Crystal; Space group; System; Theory; Remark; Result
GaIr₂Li; Fm-3m; -; PBE; -; energy of formation -0.29 eV/atom
mercury diiodate; P3; -; PBEsol; -; energy of formation -0.36 eV/atom
InGeCl3; R3m; -; r2SCAN+rVV10; -; calculated band gap 1.64 eV
Na2Sn(OH)6; R-3; -; r2SCAN+rVV10; -; energy of formation -1.46 eV/atom
BiPO4; I41/a; -; G₀W₀@r2SCAN (with r2SCAN's spin-orbit coupling added); -; "calculated least direct gap by G0W0 with spin-orbit coupling 4.86 eV; calculated excess of the least direct gap over the band gap by G0W0 with spin-orbit coupling 0.02 eV"
LaNiBN; P4/nmm; -; r2SCAN+rVV10; -; "density 7.18 g/cm³; energy above competing phases -2 meV/atom; cohesive energy 6.14 eV/atom; states at Fermi level 0.43 per eV per atom"
CuAg₃I₃Br; R3m; -; DD-r2SCANH with spin-orbit coupling; -; calculated band gap 2.72 eV
Na2Cu2S2Br; R-3m; -; r2SCAN+rVV10; -; ratio of the second-greatest to the greatest of the three principal plasma energies 1
BeBF₅; Cc; -; r2SCAN+rVV10; without LO-TO splitting; top optical phonon 1323 cm-1
Ir₂Ru₂NdB₄; I4₁cd; -; r2SCAN+rVV10; 4f levels left out; calculated band gap 0.00 eV
S₃O₈; P1; -; r2SCAN+rVV10; -; volume 15.9 Å³/atom
Mo₂ZnLi₂N₄; P-3m1; temperature: 300; Boltzmann equation in PET-MAD, on a structure that the potential relaxed and DFT didn't; -; "mean lattice thermal conductivity at 300 K by the Boltzmann equation in a learned potential 25.68 W/(m K); lattice thermal conductivity in its best direction at 300 K by the Boltzmann equation in a learned potential 37.01 W/(m K); lattice thermal conductivity in its worst direction at 300 K by the Boltzmann equation in a learned potential 3.01 W/(m K); ratio of the best direction's lattice thermal conductivity to the worst's at 300 K by the Boltzmann equation in a learned potential 12.28; mean lattice thermal conductivity with one isotope of each element at 300 K by the Boltzmann equation in a learned potential 30.08 W/(m K); mean width of the phonons, as a share of their frequency, at 300 K by the Boltzmann equation in a learned potential 0.5 %"